Calculated properties

At the r2SCAN with the coupling to phonons level, AgAu₇ intermetallic (Fm3̄m) shows an electronic specific heat coefficient γ calculated with r2SCAN of 6.07 mJ/(mol K²).
At the Boltzmann equation in r2SCAN level, B20 RuGe (P213) shows a fraction of the phonon thermal conductivity carried by interband tunneling at 300 K (r2SCAN BTE) of 2.00 %, a ratio of maximum to minimum directional lattice thermal conductivity at 300 K from the Boltzmann transport equation with the r2SCAN functional of 1.00, a lowest directional κL at 300 K (r2SCAN, phonon BTE) of 8.95 W/m-K, a r2SCAN average phonon linewidth-to-frequency ratio at 300 K of 0.7 % and a mean phonon thermal conductivity at 300 K calculated with the r2SCAN functional of 8.95 W/m-K.
At the HSE06 hybrid DFT level, Bi₂GeTe₄ (R3̄m) shows a calculated energy band gap of 0.9 eV. Experiment gives it a band gap of 0.19 eV (trigonal).
At the HSE06 hybrid DFT level, Al₂Zn₃SeS₅ (P1) shows a magnetic moment of 0.0 μB/atom.
At the r2SCAN meta-GGA level, Y₄CN (C2/m) shows a spin polarization P of the electric current (P < 0 for minority spin) of 0.00 %, a lowest plasma frequency ωp along any direction of 1.52 eV, a maximum plasma frequency over all directions of 3.22 eV, a resistivity–mean free path product of 23.1 10⁻¹⁶ Ω m², a product of bulk resistivity and mean free path along the most favourable axis of 17.2 10⁻¹⁶ Ω m² and a product of bulk resistivity and mean free path along the least favourable axis of 72.9 10⁻¹⁶ Ω m².
At the r2SCAN meta-GGA level, the (11-20) surface of CdZnTeS (R3m) shows a VBM depth below vacuum of 5.7 eV.
According to r2SCAN meta-GGA, the (001) surface of NbPtSi (niobium platinum silicide) (Pnma) has a vacuum work function of 4.5 eV.
At the the bands' velocities (r2SCAN, with PBEsol's spin-orbit correction) level, rock-salt HfN (Fm-3m) shows a ħω_p (r2SCAN, incl. any SOC correction) of 9.18 eV.